{"formula": "Pt5Er", "sg": "Cmmm, no. 65", "xc": "PBEsol", "total magnetic moment per atom [μ_B/atom]": 0.43}
{"formula": "AlCuCo(110)", "sg": "F-43m, no. 216", "case": "d_slab = 5.9 Å", "xc": "PBE", "remark": "doubtful", "total magnetic moment per atom [μ_B/atom]": 0.27}
{"formula": "bcc iron(110)", "case": "d_slab = 8.0 Å", "xc": "PBE", "total magnetic moment per atom [μ_B/atom]": 2.48}
{"formula": "B2 iron monoaluminide(110)", "case": "d_slab = 4.0 Å", "xc": "PW91", "total magnetic moment per atom [μ_B/atom]": 0.99}
{"formula": "β-cobalt(111)", "case": "d_slab = 14.0 Å", "xc": "LDA", "total magnetic moment per atom [μ_B/atom]": 1.63}
{"formula": "GaNi3(111)", "sg": "Pm-3m, no. 221", "case": "d_slab = 8.3 Å", "xc": "PBE", "total magnetic moment per atom [μ_B/atom]": 0.21}
{"formula": "Fe2AsCl", "sg": "P4mm, no. 99", "case": "atomically thin sheet, 3-layer-thick film", "xc": "LDA", "total magnetic moment per atom [μ_B/atom]": 1.23}
{"formula": "MnZn", "sg": "Pm-3m", "case": "(110) surface, 4.2 Å film", "xc": "PBEsol", "total magnetic moment per atom [μ_B/atom]": 1.61}